Within PBEsol on HSE06 geometries, a complex of a Ga monovacancy and a Ge dopant on a Ga site in wurtzite GaN (space group P6_3mc) (charge +1, spin 3/2, about C1 symmetry, nucleus: Ga with 4 N at 1.92 to 1.97 Å, 5.18 Å from the atom with the most spin) (remark: the ground state is unsure; the isotropic part lacks core polarization) is found to have an isotropic hf interaction constant a of ⁶⁹Ga of -31.2 MHz and a ⁶⁹Ga anisotropic hyperfine parameter b (A∥ = a + 2b) of -0.63 MHz.